First-principles data

α-cristobalite SiO2(101) with 4.9 single silanols per nm², reaction O-H* + RuCp2 → O-Ru(C5H5)* + CpH (RuCp2 = bis(cyclopentadienyl)ruthenium), 1.63 nm² cell
functional: rev-vdW-DF2//r²SCAN+rVV10
remark: not checked against measurements
final-state energy with products adsorbed, relative to reactants at infinite separation: 0.40 eV
ΔEr for non-interacting reactants going to non-interacting products: 2.16 eV
by-product desorption energy: 1.76 eV

bare TiN(100), bis(ethylcyclopentadienyl)ruthenium adsorbed on a full inhibitor layer of ethanethiol (bound by EtSH → C2H5S* + ½ H2; 5.0 per nm²), less one molecule per cell,, 1.78 nm² cell, gas at 10 Pa
functional: transition-state theory on r²SCAN+rVV10
remark: not checked against measurements; with estimated vibrations
log10 θeq of the intact molecule at 250 °C, neglecting reactions: -5.8

bare (111) face of copper, reaction CCTBA → Co2(CO)5(C6H10)* + CO* (CCTBA = dicobalt hexacarbonyl tert-butylacetylene) at a full inhibitor layer of aniline (bound by aniline → C6H6N* + ½ H2; 5.4 per nm²), slab cell with a surface area of 1.48 nm²
functional: rev-vdW-DF2//r²SCAN+rVV10
remark: not checked against measurements; a structure isn't fully relaxed; a surface atom is drawn up, over an unknown barrier; from a constrained structure, not a true saddle; its electronic state is in doubt
transition-state level, with the zero of energy at the separated reactants: 1.36 eV
ΔE‡ (from the adsorbed state): 1.95 eV

bare (0001) face of ruthenium, tricarbonyl(trimethylenemethane)ruthenium adsorbed on a full inhibitor layer of benzenethiol (bound by PhSH → C6H5S* + ½ H2; 1.9 per nm²), less one molecule per cell,, cell footprint 1.57 nm², gas pressure set to 10 Pa
functional: transition-state theory on optB88-vdW//r²SCAN+rVV10
remark: not checked against measurements; with estimated vibrations
log10 θeq of the intact molecule at 250 °C, neglecting reactions: 0.0

clean (010) surface of orthorhombic NiSi (Pnma, b < a and b < c), reaction Hf(NEtMe)4 → Hf(NEtMe)3* + NEtMe* (with further changes of bonds; Hf(NEtMe)4 = tetrakis(ethylmethylamido)hafnium), slab cell with a surface area of 2.26 nm²
functional: optB88-vdW//r²SCAN+rVV10
remark: not checked against measurements; other bonds change too; the slab has a lower form
reaction energy with the products still adsorbed and the surface annealed, referenced to the separated reactants: -1.58 eV

amorphous Al₂O₃ with 7.2 × 10¹⁴ F atoms/cm², reaction Mo(PhEt)2 → Mo(PhEt)* + PhEt (Mo(PhEt)2 = bis(ethylbenzene)molybdenum), cell footprint 2.22 nm², gas pressure set to 10 Pa
functional: transition-state theory on optB88-vdW//r²SCAN+rVV10
remark: r2SCAN+rVV10 missed its lab check on sticking probabilities; a higher saddle may lie on the way; a lower path may exist; one patch of a glass that a learned potential made; the saddle covers only part of the step; the slab has a lower form
Arrhenius Ea of the reaction from the adsorbed state at 250 °C: 2.06 eV
log10 of the surface reaction rate constant relative to the adsorbed state, k in s⁻¹, T = 250 °C: -6.1
log10 of the rate constant of the reverse reaction in s⁻¹ at 250 °C: 11.8

bare W(110), reaction MoF6 → MoF5* + F* at a full inhibitor layer of (dimethylamino)trimethylsilane (bound by SiMe3(NMe2) → SiC5H14N* + ½ H2; 2.0 per nm²), 1.48 nm² cell
functional: r²SCAN+rVV10
remark: not checked against measurements; an unconfirmed saddle; the inhibitors move aside, over an unknown barrier
transition-state level, with the zero of energy at the separated reactants: -3.72 eV
ΔETS, inhibited minus uninhibited surface, each at its best site: -0.48 eV

amorphous MoO3 with 4.1 OH per nm² (a model of molybdenum's native oxide), reaction Ru(tmm)(CO)3 → Ru(tmm)(CO)2* + CO (Ru(tmm)(CO)3 = tricarbonyl(trimethylenemethane)ruthenium), 1.46 nm² cell
functional: optB88-vdW//r²SCAN+rVV10
remark: r2SCAN+rVV10 missed its lab check on barriers; an approximate top, which may be no true saddle; its electronic state is in doubt; one patch of a glass that a learned potential made
ΔE‡ (from the adsorbed state): 1.40 eV
transition-state level, with the zero of energy at the separated reactants: 0.48 eV

a-HfO₂ (6.7 OH/nm²), reaction O-H* + Hf(NO3)4 → O-Hf(NO3)3* + HNO3 at a full inhibitor layer of bis(dimethylamino)dimethylsilane (bound by SiMe2(NMe2)2 + H* → SiC4H12N* + C2H7N; 1.7 per nm²), less one molecule per cell,, cell footprint 1.19 nm², gas pressure set to 10 Pa
functional: transition-state theory on r²SCAN+rVV10
remark: not checked against measurements; from a constrained structure, not a true saddle; one patch of a glass that a learned potential made; with estimated vibrations
log10 of the reaction probability at 250 °C: 0.0

a-Si₃N₄ slab terminated by NH₂ (4.3 nm⁻²) and NH (4.3 nm⁻²), reaction N-H* + Hf(NMe2)4 → N-Hf(NMe2)3* + HNMe2 (Hf(NMe2)4 = tetrakis(dimethylamido)hafnium) at a full inhibitor layer of phenol (bound by phenol → C6H5O* + H*; 1.7 per nm²), cell footprint 1.16 nm², gas pressure set to 10 Pa
functional: transition-state theory on ωB97M-V//r²SCAN+rVV10
remark: not checked against measurements; its edge-sharing tetrahedra may be unusually reactive; one patch of a glass that a learned potential made; the slab has a lower form; with estimated vibrations
Arrhenius Ea of the reaction from the adsorbed state at 250 °C: 0.87 eV
log10 of the surface reaction rate constant relative to the adsorbed state, k in s⁻¹, T = 250 °C: 2.1
log10 of the rate constant of the reverse reaction in s⁻¹ at 250 °C: 9.2
log10 of the reaction probability at 250 °C: -6.1

hydroxylated (0001) surface of hexagonal La₂O₃ with 10.0 OH groups per nm², reaction Ru(tmm)(CO)3 → RuC7H6O3* (in which the surface's O-H bond parts; Ru(tmm)(CO)3 = tricarbonyl(trimethylenemethane)ruthenium) at a full inhibitor layer of aniline (bound by aniline + OH* → C6H6N* + H2O; 3.3 per nm²), less one molecule per cell,, cell footprint 1.20 nm², gas pressure set to 10 Pa
functional: transition-state theory on optB88-vdW//r²SCAN+rVV10
remark: not checked against measurements; other bonds change too; the product can fall back, so it assumes a further step that takes 1 s; the slab has a lower form; the surface has many forms, and lower ones may exist; with estimated vibrations
base-10 logarithm of the per-site net rate in s⁻¹ at 150 °C, assuming no competing reactions: -6.4
base-10 logarithm of the per-site net rate in s⁻¹ at 250 °C, assuming no competing reactions: -8.0
base-10 logarithm of the per-site net rate in s⁻¹ at 350 °C, assuming no competing reactions: -9.2

Si(100)-(2×1), with one H on each dimer atom, carrying the product of Si-H* + MoCp2H2 → Si-MoH2(C5H5)* + CpH, reaction MoH2(C5H5)* + H2 → MoH3* + CpH, cell footprint 1.18 nm², gas pressure set to 10 Pa
functional: transition-state theory on optB88-vdW//r²SCAN+rVV10
remark: not checked against measurements; a barrierless path may exist; a higher saddle may lie on the way; the precursor's own reaction is doubtful; the product can fall back, so it assumes a further step that takes 1 s; the saddle covers only part of the step
base-10 logarithm of the per-site net rate in s⁻¹ at 150 °C, assuming no competing reactions: -14.9
base-10 logarithm of the per-site net rate in s⁻¹ at 250 °C, assuming no competing reactions: -13.9
base-10 logarithm of the per-site net rate in s⁻¹ at 350 °C, assuming no competing reactions: -13.4
base-10 logarithm of the per-site net rate in s⁻¹ at 450 °C, assuming no competing reactions: -12.7

θ-TaN(0001), with a full layer of NH in the places of the next N, reaction N-H* + MoF6 → N-MoF5* + HF, 0.89 nm² cell, gas at 10 Pa
functional: transition-state theory on rev-vdW-DF2//r²SCAN+rVV10
remark: this method missed its lab check on sticking probabilities; includes a rearrangement of the surface; its electronic state is in doubt
base-10 logarithm of the per-site net rate in s⁻¹ at 150 °C, assuming no competing reactions: -3.1
base-10 logarithm of the per-site net rate in s⁻¹ at 250 °C, assuming no competing reactions: -2.7
base-10 logarithm of the per-site net rate in s⁻¹ at 350 °C, assuming no competing reactions: -2.4
base-10 logarithm of the per-site net rate in s⁻¹ at 450 °C, assuming no competing reactions: -2.2

bare WC(0001), ending in W, tricarbonyl(2,3-dimethylbutadiene)ruthenium adsorbed, 0.88 nm² cell
functional: RPBE//r²SCAN+rVV10
remark: not checked against measurements
adsorption energy for molecular (undissociated) adsorption, negative if favourable: -2.49 eV

1 ML H(fcc)/Co(0001), reaction MoCl5 → MoCl4* + Cl*, slab cell with a surface area of 0.84 nm²
functional: rev-vdW-DF2//r²SCAN+rVV10
remark: r2SCAN+rVV10 missed its lab check on barriers; a structure isn't fully relaxed; the adsorbed molecule has a nearly broken bond; the saddle may be that of another motion
ΔE‡ (from the adsorbed state): 0.59 eV

Ru(cymene)(chd)-dosed a-Ta₂O₅, 4.7 OH/nm², i.e. O-H* + Ru(cymene)(chd) → O-Ru(cymene)(chd·H)*, reaction Ru(cymene)(chd·H)* + H2 → Ru(chd·H)(H2)* + cymene (with the co-reactant's H-H bond parted), cell footprint 1.27 nm², gas pressure set to 10 Pa
functional: transition-state theory on ωB97M-V//r²SCAN+rVV10
remark: not checked against measurements; a lower path may exist; an approximate top, which may be no true saddle; an unconfirmed saddle; one patch of a glass that a learned potential made; the slab has a lower form; with estimated vibrations
base-10 logarithm of the per-site net rate in s⁻¹ at 150 °C, assuming no competing reactions: -11.8
base-10 logarithm of the per-site net rate in s⁻¹ at 250 °C, assuming no competing reactions: -8.9
base-10 logarithm of the per-site net rate in s⁻¹ at 350 °C, assuming no competing reactions: -7.0
base-10 logarithm of the per-site net rate in s⁻¹ at 450 °C, assuming no competing reactions: -5.5

clean NiAl(110) surface, reaction Hf(NEtMe)4 → Hf(NEtMe)3* + NEtMe* (Hf(NEtMe)4 = tetrakis(ethylmethylamido)hafnium), slab cell with a surface area of 0.92 nm²
functional: optB88-vdW//r²SCAN+rVV10
remark: not checked against measurements
final-state energy with products adsorbed, relative to reactants at infinite separation: -1.79 eV

amorphous WO3 with 4.1 OH per nm² (a model of tungsten's native oxide), reaction O-[C5H13O2Si]* + HfCl4 → O-HfCl3* + [C5H13O2Si]Cl at a full inhibitor layer of trimethoxy(propyl)silane (bound by Si(nPr)(OMe)3 + H* → SiC5H13O2* + CH4O; 2.0 per nm²), less one molecule per cell,, 1.46 nm² cell
functional: optB88-vdW//r²SCAN+rVV10
remark: not checked against measurements; one patch of a glass that a learned potential made
ΔEr for non-interacting reactants going to non-interacting products: 0.34 eV

wurtzite CoO(0001) with 5.7 bridging OH per nm² (a model of cobalt's native oxide), carrying the product of RuCp2 → C10H9Ru* + H* (by C-H scission, and then H2O leaves to the gas, taking the surface's OH with it), H2 adsorbed, slab cell with a surface area of 1.40 nm²
functional: r²SCAN+rVV10
remark: the precursor's own reaction is doubtful
shortest distance from the molecule's H to the surface's Co: 2.95 Å
total Bader charge of the adsorbed molecule: -0.01 e

bare (110) face of molybdenum, reaction [C7H15F3NSi]* + MoCl5 → Cl* + [C7H15F3NSi]MoCl4* at a full inhibitor layer of (dimethylamino)dimethyl(3,3,3-trifluoropropyl)silane (bound by SiMe2(C2H4CF3)(NMe2) → SiC7H15NF3* + ½ H2; 2.0 per nm²), cell footprint 1.54 nm², gas pressure set to 10 Pa
functional: transition-state theory on r²SCAN+rVV10
remark: not checked against measurements; from a constrained structure, not a true saddle; the adsorbed precursor is ionized, so this holds only at about one per cell; the top may be a constrained point on the way into the layer; with estimated vibrations
base-10 logarithm of the per-site net rate in s⁻¹ at 250 °C, assuming no competing reactions: 4.1
base-10 logarithm of the per-site net rate in s⁻¹ at 400 °C, assuming no competing reactions: 4.1
base-10 logarithm of the per-site net rate in s⁻¹ at 550 °C, assuming no competing reactions: 4.0

bare (110) face of tantalum, (dimethylamino)trimethylsilane adsorbed, slab cell with a surface area of 1.23 nm²
functional: r²SCAN+rVV10
adsorption energy for molecular (undissociated) adsorption, negative if favourable: -1.22 eV